DFT results

## W2VN3 [Amm2]
PBE results
mean atomic volume: 10 Å^3/atom